DFT results

Task: estimate the r2SCAN+rVV10 result for Ta-site Nb at the (112̄0) 180° domain boundary in R3c LiTaO₃ (Y-wall geometry, charge state 0, defect at (0.5, 0.5, 0.5) in the paraelectric parent's rhombohedral setting, one defect per 81 Å² of wall area).
Answer: shortest bond distance around Nb at the energetically preferred domain-wall site 1.89 Å, Bader partial charge of the niobium atom at its most favorable site at the domain wall 2.90 e, minimum Nb bond length in the lower-energy domain 1.90 Å and Bader atomic charge of Nb in the domain where it is most stable 2.90 e